DFT results

crystal & symmetry & system & functional & remark & E$_{f}$ [eV atom⁻¹] & experiment \\
\hline
PbPr2Sc2O7 (lead praseodymium scandium oxide) & No. 139 & - & MACE-MPA-0 (machine-learned potential) & - & -3.12 & - \\
Sc$_{3}$SnN$_{2}$ & No. 194 & - & HSE & - & -1.63 & - \\
Y$_{2}$Co$_{4}$Si$_{3}$P & No. 99 & - & HSE & doubtful: it includes the strain energy of another functional's geometry & -0.80 & - \\
Ti$_{2}$CuAl & No. 47 & - & optB88-vdW & - & -0.24 & - \\
Be$_{2}$Si$_{2}$P$_{3}$As & No. 1 & P1 order with 58% unlike pairs & optB86b-vdW & doubtful: it includes the strain energy of another functional's geometry & -0.32 & - \\
rock-salt GaP & - & - & GGA-PBEsol & - & -0.06 & GaP (cubic, F-43m): formation enthalpy = -102.5 kJ/mol (298 K) \\
ZrAs$_{2}$O$_{6}$F$_{2}$ & No. 164 & - & SevenNet-0+D3(BJ) (machine-learned potential) & - & -2.00 & - \\
Pb$_{3}$Sn$_{2}$SeTe$_{4}$ & No. 44 & - & PET-MAD-S 1.6 (machine-learned potential) & - & -0.45 & - \\